Calculated properties

With PET-MAD-S 1.6 (machine-learned potential), we obtain for PdAuCuSn4 (No. 10) a bulk elastic modulus of 81 GPa.